DFT results

In2SnTe4 (#111)
functional: r²SCAN+rVV10 shifted to the HSE06 gap
calculated absorption onset energy minus bandgap: 0.83 eV
photon energy hν at the 10 per micron onset of direct absorption: 1.44 eV
α_dir(589 nm): 14 per μm
theoretical maximum power conversion efficiency of a 0.5 μm thick solar cell from direct absorption: 5.0 %

AgRhS2 (#156)
functional: r²SCAN shifted to the HSE06 gap
calculated absorption onset energy minus bandgap: 0.28 eV
photon energy hν at the 10 per micron onset of direct absorption: 1.93 eV
α_dir(589 nm): 25 per μm
theoretical maximum power conversion efficiency of a 0.5 μm thick solar cell from direct absorption: 21.4 %

AgAlSiTe4 (#82)
functional: r²SCAN+rVV10 shifted to the HSE06 gap
calculated absorption onset energy minus bandgap: 0.71 eV
photon energy hν at the 10 per micron onset of direct absorption: 2.66 eV
α_dir(589 nm): 0.00 per μm
theoretical maximum power conversion efficiency of a 0.5 μm thick solar cell from direct absorption: 8.7 %

KBa4Bi3O (#140)
functional: r²SCAN+rVV10 shifted to the HSE06 gap
calculated absorption onset energy minus bandgap: 0.23 eV
photon energy hν at the 10 per micron onset of direct absorption: 2.16 eV
α_dir(589 nm): 5.0 per μm
theoretical maximum power conversion efficiency of a 0.5 μm thick solar cell from direct absorption: 23.7 %

LiSr2BiS4 (#74)
functional: r²SCAN shifted to the HSE06 gap+SOC
calculated absorption onset energy minus bandgap: 0.03 eV
photon energy hν at the 10 per micron onset of direct absorption: 2.54 eV
α_dir(589 nm): 0.00 per μm
theoretical maximum power conversion efficiency of a 0.5 μm thick solar cell from direct absorption: 18.4 %

RbKFe4S6 (#38)
functional: r²SCAN shifted to the HSE06 gap
calculated absorption onset energy minus bandgap: 0.00 eV
photon energy hν at the 10 per micron onset of direct absorption: 2.59 eV
α_dir(589 nm): 0.00 per μm
theoretical maximum power conversion efficiency of a 0.5 μm thick solar cell from direct absorption: 12.4 %

Hf2ZrPt4Sb4 (I-42m)
functional: r²SCAN shifted to the HSE06 gap
calculated absorption onset energy minus bandgap: 0.40 eV
photon energy hν at the 10 per micron onset of direct absorption: 2.02 eV
α_dir(589 nm): 15 per μm
theoretical maximum power conversion efficiency of a 0.5 μm thick solar cell from direct absorption: 19.4 %

Na2ErYSe4 (#10)
functional: r²SCAN+rVV10 shifted to the HSE06 gap
remark: 4f levels left out
calculated absorption onset energy minus bandgap: 0.98 eV
photon energy hν at the 10 per micron onset of direct absorption: 3.71 eV
α_dir(589 nm): 0.00 per μm
theoretical maximum power conversion efficiency of a 0.5 μm thick solar cell from direct absorption: 0.6 %

NaZnSbS3 (#11)
functional: r²SCAN+rVV10 shifted to the HSE06 gap
calculated absorption onset energy minus bandgap: 0.44 eV
photon energy hν at the 10 per micron onset of direct absorption: 3.37 eV
α_dir(589 nm): 0.00 per μm
theoretical maximum power conversion efficiency of a 0.5 μm thick solar cell from direct absorption: 5.6 %

Na3InSb2 (#14)
functional: r²SCAN+rVV10 shifted to the HSE06 gap
calculated absorption onset energy minus bandgap: 0.24 eV
photon energy hν at the 10 per micron onset of direct absorption: 1.59 eV
α_dir(589 nm): 26 per μm
theoretical maximum power conversion efficiency of a 0.5 μm thick solar cell from direct absorption: 24.2 %

ScAs3S6 (P21/m)
functional: r²SCAN+rVV10 shifted to the HSE06 gap
calculated absorption onset energy minus bandgap: 0.60 eV
photon energy hν at the 10 per micron onset of direct absorption: 2.40 eV
α_dir(589 nm): 5.2 per μm
theoretical maximum power conversion efficiency of a 0.5 μm thick solar cell from direct absorption: 20.0 %

Ba2LaFe3O8 (#123)
functional: r²SCAN+U shifted to the HSE06 gap
calculated absorption onset energy minus bandgap: 0.89 eV
photon energy hν at the 10 per micron onset of direct absorption: 3.80 eV
α_dir(589 nm): 0.00 per μm
theoretical maximum power conversion efficiency of a 0.5 μm thick solar cell from direct absorption: 2.7 %

CdOsBr6 (C2/m)
functional: r²SCAN+rVV10 shifted to the HSE06 gap
calculated absorption onset energy minus bandgap: 0.08 eV
photon energy hν at the 10 per micron onset of direct absorption: 2.27 eV
α_dir(589 nm): 1.0 per μm
theoretical maximum power conversion efficiency of a 0.5 μm thick solar cell from direct absorption: 23.9 %

AuGaTe (#14)
functional: r²SCAN+rVV10 shifted to the HSE06 gap
calculated absorption onset energy minus bandgap: 0.33 eV
photon energy hν at the 10 per micron onset of direct absorption: 1.35 eV
α_dir(589 nm): 40 per μm
theoretical maximum power conversion efficiency of a 0.5 μm thick solar cell from direct absorption: 13.2 %

La3CuO6 (#10)
functional: r²SCAN shifted to the HSE06 gap
calculated absorption onset energy minus bandgap: 0.30 eV
photon energy hν at the 10 per micron onset of direct absorption: 3.10 eV
α_dir(589 nm): 0.00 per μm
theoretical maximum power conversion efficiency of a 0.5 μm thick solar cell from direct absorption: 8.6 %

La2CuGaS5 (#36)
functional: r²SCAN shifted to the HSE06 gap
calculated absorption onset energy minus bandgap: 0.23 eV
photon energy hν at the 10 per micron onset of direct absorption: 3.30 eV
α_dir(589 nm): 0.85 per μm
theoretical maximum power conversion efficiency of a 0.5 μm thick solar cell from direct absorption: 18.1 %

PbEu2SnTe4 (#123)
functional: r²SCAN+rVV10 shifted to the HSE06 gap
calculated absorption onset energy minus bandgap: 0.20 eV
photon energy hν at the 10 per micron onset of direct absorption: 1.24 eV
α_dir(589 nm): 21 per μm
theoretical maximum power conversion efficiency of a 0.5 μm thick solar cell from direct absorption: 25.0 %

LaAg2BiS4 (P2/m)
functional: r²SCAN shifted to the HSE06 gap
calculated absorption onset energy minus bandgap: 0.88 eV
photon energy hν at the 10 per micron onset of direct absorption: 2.57 eV
α_dir(589 nm): 0.68 per μm
theoretical maximum power conversion efficiency of a 0.5 μm thick solar cell from direct absorption: 11.3 %

CaSiP2 (#15)
functional: r²SCAN shifted to the HSE06 gap
calculated absorption onset energy minus bandgap: 0.64 eV
photon energy hν at the 10 per micron onset of direct absorption: 2.94 eV
α_dir(589 nm): 0.18 per μm
theoretical maximum power conversion efficiency of a 0.5 μm thick solar cell from direct absorption: 12.8 %

Nb3OBr7 (#156)
functional: r²SCAN+rVV10 shifted to the HSE06 gap
calculated absorption onset energy minus bandgap: 0.01 eV
photon energy hν at the 10 per micron onset of direct absorption: 1.64 eV
α_dir(589 nm): 4.7 per μm
theoretical maximum power conversion efficiency of a 0.5 μm thick solar cell from direct absorption: 25.2 %

LaP6N12H4 (#39)
functional: r²SCAN shifted to the HSE06 gap
calculated absorption onset energy minus bandgap: 0.33 eV
photon energy hν at the 10 per micron onset of direct absorption: 1.91 eV
α_dir(589 nm): 5.7 per μm
theoretical maximum power conversion efficiency of a 0.5 μm thick solar cell from direct absorption: 23.3 %

Bi6MnTe10 (#166)
functional: r²SCAN+rVV10 shifted to the HSE06 gap
calculated absorption onset energy minus bandgap: 0.25 eV
photon energy hν at the 10 per micron onset of direct absorption: 1.41 eV
α_dir(589 nm): 76 per μm
theoretical maximum power conversion efficiency of a 0.5 μm thick solar cell from direct absorption: 24.9 %

TlOsH2Br8 (#12)
functional: r²SCAN+rVV10 shifted to the HSE06 gap
calculated absorption onset energy minus bandgap: 0.20 eV
photon energy hν at the 10 per micron onset of direct absorption: 1.41 eV
α_dir(589 nm): 21 per μm
theoretical maximum power conversion efficiency of a 0.5 μm thick solar cell from direct absorption: 27.4 %

double perovskite Sr2TmRuO6
functional: r²SCAN shifted to the HSE06 gap
remark: 4f levels left out
calculated absorption onset energy minus bandgap: 0.54 eV
photon energy hν at the 10 per micron onset of direct absorption: 3.05 eV
α_dir(589 nm): 0.00 per μm
theoretical maximum power conversion efficiency of a 0.5 μm thick solar cell from direct absorption: 5.9 %

LiPbLaSe3 (#11)
functional: r²SCAN+rVV10 shifted to the HSE06 gap
calculated absorption onset energy minus bandgap: 0.43 eV
photon energy hν at the 10 per micron onset of direct absorption: 3.03 eV
α_dir(589 nm): 0.00 per μm
theoretical maximum power conversion efficiency of a 0.5 μm thick solar cell from direct absorption: 9.8 %

Cr3RhS6 (#148)
functional: r²SCAN shifted to the HSE06 gap
calculated absorption onset energy minus bandgap: 0.00 eV
photon energy hν at the 10 per micron onset of direct absorption: 1.47 eV
α_dir(589 nm): 36 per μm
theoretical maximum power conversion efficiency of a 0.5 μm thick solar cell from direct absorption: 33.2 %

Zr6CBr12 (#148)
functional: r²SCAN+rVV10 shifted to the HSE06 gap
calculated absorption onset energy minus bandgap: 0.10 eV
photon energy hν at the 10 per micron onset of direct absorption: 1.40 eV
α_dir(589 nm): 0.18 per μm
theoretical maximum power conversion efficiency of a 0.5 μm thick solar cell from direct absorption: 23.1 %

Li3AlBi2 (Ibam)
functional: r²SCAN shifted to the HSE06 gap
calculated absorption onset energy minus bandgap: 1.09 eV
photon energy hν at the 10 per micron onset of direct absorption: 1.72 eV
α_dir(589 nm): 23 per μm
theoretical maximum power conversion efficiency of a 0.5 μm thick solar cell from direct absorption: 0.3 %

Na2TbDyTe4 (#10)
functional: r²SCAN+rVV10 shifted to the HSE06 gap
remark: 4f levels left out
calculated absorption onset energy minus bandgap: 1.07 eV
photon energy hν at the 10 per micron onset of direct absorption: 2.90 eV
α_dir(589 nm): 0.00 per μm
theoretical maximum power conversion efficiency of a 0.5 μm thick solar cell from direct absorption: 3.9 %

ErBiO4 (#15)
functional: r²SCAN shifted to the HSE06 gap
remark: 4f levels left out
calculated absorption onset energy minus bandgap: 0.15 eV
photon energy hν at the 10 per micron onset of direct absorption: 3.05 eV
α_dir(589 nm): 0.00 per μm
theoretical maximum power conversion efficiency of a 0.5 μm thick solar cell from direct absorption: 14.7 %

KTl3Br6 (#14)
functional: r²SCAN+rVV10 shifted to the HSE06 gap
calculated absorption onset energy minus bandgap: 0.08 eV
photon energy hν at the 10 per micron onset of direct absorption: 2.45 eV
α_dir(589 nm): 0.00 per μm
theoretical maximum power conversion efficiency of a 0.5 μm thick solar cell from direct absorption: 15.7 %

Cs6K3GaSb4 (#194)
functional: r²SCAN+rVV10 shifted to the HSE06 gap
calculated absorption onset energy minus bandgap: 0.31 eV
photon energy hν at the 10 per micron onset of direct absorption: 1.98 eV
α_dir(589 nm): 18 per μm
theoretical maximum power conversion efficiency of a 0.5 μm thick solar cell from direct absorption: 22.9 %